Calculated properties

HSE gives the complex formed by an Al-on-Si substitution and an Al-on-Si substitution in beta-Si3N4 (charge -1, spin 1/2, about Cs symmetry, nucleus: N with 1 Si at 1.73 Å and 2 Al at 1.87 Å, with the most spin) a l = 1 component of the spin population in the atom's PAW sphere of 0.497 electrons.

HSE predicts that a Ni-on-Ti substitution in rutile TiO2 (charge +2, spin 1, about Cs symmetry, nucleus: O with 3 Ti at 1.88 to 2.13 Å, 2.74 Å from the atom with the most spin) (remark: a lower, rearranged state exists; the ground state is unsure) has a l = 1 component of the spin population in the atom's PAW sphere of 0.045 electrons.

HSE gives the complex formed by a Na-on-Zn substitution and a Cu-on-Zn substitution in wurtzite ZnO [P6_3mc] (charge -1, spin 1/2, about Cs symmetry, nucleus: O with 3 Zn at 1.95 to 1.97 Å and 1 Cu at 2.00 Å, 2.0 Å from the atom with the most spin, mean of 2 alike) a l = 1 component of the spin population in the atom's PAW sphere of 0.034 electrons.

HSE gives the complex formed by an Y-on-Al substitution and a Be-on-Al substitution in w-AlN (charge 0, spin 1/2, about C1 symmetry, nucleus: N with 4 Al at 1.85 to 1.90 Å, 2.83 Å from the atom with the most spin) a l = 1 component of the spin population in the atom's PAW sphere of 0.019 electrons.

HSE gives the complex formed by a Ti-on-Hf substitution and an Al-on-Zr substitution in ordered Hf0.5Zr0.5O2 [Pc] (polar orthorhombic phase, Hf and Zr in alternate (001) planes, charge 0, spin 1/2, about C1 symmetry, nucleus: O with 1 Ti at 1.96 Å and 2 Zr at 2.03 to 2.28 Å, 2.7 Å from the atom with the most spin) (remark: a lower, rearranged state exists) a l = 1 component of the spin population in the atom's PAW sphere of 0.037 electrons.

HSE gives Ge on La's site next to Ge on La's site in hexagonal La2O3 [P-3m1] (charge -1, spin 1/2, about C1 symmetry, nucleus: O with 1 Ge at 1.82 Å and 3 La at 2.55 to 2.63 Å, 1.82 Å from the atom with the most spin) (remark: this charge is never the stable one) a l = 1 component of the spin population in the atom's PAW sphere of 0.074 electrons.

HSE predicts that the complex formed by a Mg-on-Ga substitution and a Fe-on-Ga substitution in hexagonal GaN (charge -1, spin 5/2, about Cs symmetry, nucleus: N with 2 Ga at 1.91 Å, 1 Fe at 1.92 Å and 1 Mg at 2.04 Å, 1.92 Å from the atom with the most spin) has a l = 1 component of the spin population in the atom's PAW sphere of 0.131 electrons.

HSE predicts that an Ir-on-In substitution in bixbyite In2O3 [Ia-3] (charge +1, spin 1/2, on the In site with 6 O at a mean 2.18 Å, about Ci symmetry, nucleus: O with 4 In at 2.11 to 2.24 Å, 4.07 Å from the atom with the most spin, mean of 2 alike) has a l = 1 component of the spin population in the atom's PAW sphere of 0.009 electrons.

HSE gives N on O's site next to Zn on Al's site in alpha-Al2O3 [R-3c] (charge +1, spin 1/2, about C1 symmetry, nucleus: O with 4 Al at 1.85 to 2.01 Å, 2.59 Å from the atom with the most spin) (remark: this charge is never the stable one) a l = 1 component of the spin population in the atom's PAW sphere of 0.037 electrons.

HSE predicts that Sc on Hf's site next to Si on Hf's site in HfO2 [Pca21] (charge -2, spin 1/2, about C1 symmetry, nucleus: O with 3 Hf at 2.08 to 2.14 Å, 2.65 Å from the atom with the most spin) (remark: the electron may be partly the host's own) has a l = 1 component of the spin population in the atom's PAW sphere of 0.021 electrons.

HSE predicts that the complex formed by a Si-on-Ge substitution and an Al-on-Ge substitution in α-quartz GeO2 [P3_121] (charge +1, spin 1, about C1 symmetry, nucleus: O with 1 Si at 1.70 Å and 1 Al at 1.82 Å, 2.87 Å from the atom with the most spin) has a l = 1 component of the spin population in the atom's PAW sphere of 0.619 electrons.

HSE gives the complex formed by a Cu interstitial and a Sn-on-Si substitution in α-quartz SiO2 [P3_221] (charge 0, spin 1/2, about C1 symmetry, nucleus: O with 2 Si at 1.61 to 1.62 Å, 3.2 Å from the atom with the most spin) (remark: this charge is never the stable one) a l = 1 component of the spin population in the atom's PAW sphere of 0.015 electrons.

HSE gives Si on B's site next to Si on B's site in BN [F-43m] (charge +1, spin 1/2, about C2v symmetry, nucleus: N with 3 B at 1.57 Å and 1 Si at 1.73 Å, 1.73 Å from the atom with the most spin, mean of 2 alike) a l = 1 component of the spin population in the atom's PAW sphere of 0.003 electrons.

HSE gives the complex formed by a Hf-on-Ga substitution and a Be-on-Ga substitution in monoclinic Ga2O3 (charge +1, spin 1/2, on the Ga site with 4 O at a mean 1.84 Å and the Ga site with 6 O at a mean 2.00 Å, about C1 symmetry, nucleus: O with 1 Be at 1.87 Å and 2 Ga at 2.11 Å, with the most spin) a l = 1 component of the spin population in the atom's PAW sphere of 0.722 electrons.

HSE predicts that Mn on Hf's site in HfSiO4 [I41/amd] (charge 0, spin 3/2, about C2v symmetry, nucleus: O with 1 Si at 1.64 Å, 1 Mn at 2.10 Å and 1 Hf at 2.27 Å, 2.1 Å from the atom with the most spin, mean of 2 alike) has a l = 1 component of the spin population in the atom's PAW sphere of -0.009 electrons.

HSE gives the complex formed by a Ga-on-Mg substitution and a Ga-on-Mg substitution in rock-salt MgO (charge -1, spin 1/2, about C2h symmetry, nucleus: O with 5 Mg at 2.01 to 2.11 Å, 2.44 Å from the atom with the most spin, mean of 2 alike) (remark: this charge is never the stable one) a l = 1 component of the spin population in the atom's PAW sphere of 0.034 electrons.